AlTiSc2 (No. 225) by DFT-HSE06 (remark: doubtful) => lowest ω_opt(Γ) (< 0 if imaginary) 184.6 cm^-1
ZrBa6Te3Se5 (No. 42) by DFT-PBEsol => lowest ω_opt(Γ) (< 0 if imaginary) 37.24 cm^-1, ε∞ (isotropic average) 6.070, directionally averaged long-wavelength refractive index 2.464
AlGa5In2P8 (No. 156) by DFT-PBEsol => lowest ω_opt(Γ) (< 0 if imaginary) 33.50 cm^-1
Al8CoFeTi2 (No. 139), on the lattice of Mn2FeCoAl8 by PET-OMat-S (machine-learned potential) => lowest ω_opt(Γ) (< 0 if imaginary) 112.0 cm^-1
CaGe (No. 63), +3% biaxial strain in the (001) plane by DFT-r2SCAN => lowest ω_opt(Γ) (< 0 if imaginary) 76.26 cm^-1
BeCsBrCl2 (No. 9), +2.4% uniaxial strain along [100], other dimensions held by DFT-r2SCAN => lowest ω_opt(Γ) (< 0 if imaginary) 35.19 cm^-1, ε∞ (isotropic average) 2.516, directionally averaged long-wavelength refractive index 1.586
In3O2 (No. 166) by DFT-PBEsol => lowest ω_opt(Γ) (< 0 if imaginary) -46.70 cm^-1
CuNiSb2 (No. 164), -2% biaxial strain in the (11-20) plane by DFT-PBEsol => lowest ω_opt(Γ) (< 0 if imaginary) 114.9 cm^-1
GaSnSb (P-3m1), +3% uniaxial strain along [1-100] by MACE-MPA-0 (machine-learned potential) => lowest ω_opt(Γ) (< 0 if imaginary) 17.39 cm^-1
ZnTa2O6 (zinc tantalate) (No. 136), +3% uniaxial strain along [001], other dimensions held by DFT-PBEsol => lowest ω_opt(Γ) (< 0 if imaginary) 23.99 cm^-1, ε∞ (isotropic average) 5.701, directionally averaged long-wavelength refractive index 2.388, Δn (ne − no) 0.088
GaInS2Se (No. 36), -2.25% uniaxial strain along [010] by DFT (LDA) => lowest ω_opt(Γ) (< 0 if imaginary) 41.19 cm^-1
Mg2GaSi (Amm2), -2.25% uniaxial strain along [100] by DFT-r2SCAN => lowest ω_opt(Γ) (< 0 if imaginary) 130.2 cm^-1